Simulation summary

r2SCAN + T-matrix and Boltzmann transport run on monoclinic HfO2 (P21/c), Al on Hf's site, charge -1, no free-carrier scattering, 1e20 defects/cm³, averaged over directions (remark: this method missed its lab check on dopants that give free carriers; the defect's scattering is probably a little low; the host's anharmonic force constants fit less well than usual) finished: relative lowering of the 300 K lattice thermal conductivity = 15 %, additional thermal resistivity at 300 K = 13 m K/kW
ωB97M-V/SMD//B3LYP-D4 run on splitting of the Si–Si bond of the SiGe model cluster Si(GeH₃)(SiH₃)(OH)-SiH₃ in water with OH⁻ as the etching species, associative pathway, 3 additional explicit waters, etchant concentration 1 mol/L (remark: this method missed its lab check) finished: G(product complex) − G(separated reactants) at 25 °C = -98.4 kJ/mol
r2SCAN+rVV10//rev-vdW-DF2 run on reaction 7 Al(CH3)3(g) + TiI4(g) → Al3Ti(s) + 4 AlI(g) + 21 CH3(g) (remark: this method missed its lab check, putting depositions too far uphill) finished: E_elec(products) − E_elec(reactants) = 40.43 eV, Δ_rG at 200 °C, p_i = 1 bar for every gas = 27.64 eV, Δ_rG at 300 °C, p_i = 1 bar for every gas = 25.37 eV, Δ_rG at 400 °C, p_i = 1 bar for every gas = 23.12 eV
DFT-HSE06 run on V_O with added Cl near the a-Al₂O₃/a-InGaZnO₄ interface, depth in a-InGaZnO₄ = 0.2 Å, relative to interface 1 (remark: one site in one model; a lower structure may be missing; not checked against measurements) finished: reaction energy of passivation with Cl₂ as the atomic reservoir, E_F at midgap of amorphous InGaZnO₄ (negative if exothermic) = -0.17 eV, ΔE of the reaction defect + HCl → passivated defect + 1/2 H₂ at E_F = midgap of amorphous InGaZnO₄ (ΔE < 0 exothermic) = 0.81 eV